Simulation summary

Sc4Ir3 (R-3m) | PBEsol | lowest optical phonon at the zone centre (negative if imaginary) 85.91 cm⁻¹
PdPt3Si4 (P-1, No. 2) | HSE06 (remark: doubtful: it includes the strain energy of another functional's geometry) | energy of formation -0.77 eV/atom
Zr4Ti4Ag3Hg (I4mm, No. 107) | HSE06 | density of states within about 0.4 eV of the Fermi level 0.480 states/eV per atom
FrCs3H4O4 (P1, No. 1), P1 ordering, 45% unlike pairs | HSE06 | calculated band gap 4.98 eV
Pt4SSe6Te (P3m1) | PBEsol | density of states within about 0.4 eV of the Fermi level 0.294 states/eV per atom
Cu3IrIn8 (Pm-3m, No. 221), pressure: 3 GPa | r2SCAN | calculated band gap 0.00 eV
rock-salt SrO (Fm-3m) | DD-r2SCANH | calculated band gap 5.87 eV; vs expt.: band gap 5.7 eV
SnO2 (C2/m, No. 12) | HSE06 | calculated smallest direct gap 3.358 eV; vs expt.: SnO2 (P42/mnm): band gap 3.6 eV (n-type)